{"formula": "Li2HfMoO6", "sg": "C2", "case": "-1.6% biaxial strain in the (010) plane", "xc": "DFT-PBE", "cell length a [angstrom]": 5.016, "b lattice parameter [angstrom]": 9.866, "lattice parameter c [angstrom]": 5.045, "density [g/cm³]": 5.205, "mean nearest-neighbour (NN) spacing [angstrom]": 1.949, "minimum first-shell coordination distance d_min of Hf [angstrom]": 2.026}
{"formula": "terbium iron nickel carbide TbFe3NiC", "sg": "P6/mmm", "xc": "DFT-PBE", "cell length a [angstrom]": 5.034, "lattice parameter c [angstrom]": 6.775}
{"formula": "CoNiCuIn intermetallic", "sg": "F-43m", "xc": "DFT (LDA)", "cell length a [angstrom]": 5.827, "density [g/cm³]": 9.937, "mean nearest-neighbour (NN) spacing [angstrom]": 2.523}
{"formula": "Ru3Ir intermetallic", "sg": "Pmm2", "xc": "DFT-PBEsol", "cell length a [angstrom]": 2.699, "b lattice parameter [angstrom]": 4.271, "lattice parameter c [angstrom]": 4.679, "density [g/cm³]": 15.25, "mean nearest-neighbour (NN) spacing [angstrom]": 2.642}
{"formula": "GaScO3", "sg": "R-3", "case": "+0.75% uniaxial strain along [11-20]", "xc": "DFT-PBEsol", "cell length a [angstrom]": 5.161, "lattice parameter c [angstrom]": 13.80, "density [g/cm³]": 5.065, "mean nearest-neighbour (NN) spacing [angstrom]": 1.969, "minimum first-shell coordination distance d_min of Ga [angstrom]": 1.948, "longest Ga–neighbour distance in the first coordination sphere [angstrom]": 2.098}
{"formula": "thallium copper nickel oxide TlCuNiO2", "sg": "Pnma", "xc": "PBE+U", "cell length a [angstrom]": 6.306, "b lattice parameter [angstrom]": 3.099, "lattice parameter c [angstrom]": 16.46}
{"formula": "Ba2LaRuO6", "sg": "R-3", "case": "at 5 GPa", "xc": "DFT-PBE", "cell length a [angstrom]": 6.059, "lattice parameter c [angstrom]": 14.58, "density [g/cm³]": 6.564, "mean nearest-neighbour (NN) spacing [angstrom]": 2.158, "minimum first-shell coordination distance d_min of O [angstrom]": 1.961, "longest O–neighbour distance in the first coordination sphere [angstrom]": 1.961}
{"formula": "Ru4Co intermetallic", "sg": "R-3m", "case": "+1.2% equibiaxial strain in (0001)", "xc": "DFT-PBE", "cell length a [angstrom]": 2.706, "lattice parameter c [angstrom]": 32.17, "density [g/cm³]": 11.31, "mean nearest-neighbour (NN) spacing [angstrom]": 2.635, "minimum first-shell coordination distance d_min of Ru [angstrom]": 2.604, "longest Ru–neighbour distance in the first coordination sphere [angstrom]": 2.706}